compound, system, method, remark, result
adsorbed CCCHC(C)O on Rh(100), -, rev-vdW-DF2, this method missed its lab check, "formation energy (against CH4(g), H2O(g) and H2(g)) 6.25 eV"
O in-diffusion saddle point for the Al termination of NiAl(100), "1.5 O atoms per nm², between the lowest-energy surface and subsurface (depth ≤ 2.15 Å) sites", rev-vdW-DF2, "run without spin, though it may be magnetic", largest displacement of a host atom 0.49 Å; strain energy of the host lattice 0.90 eV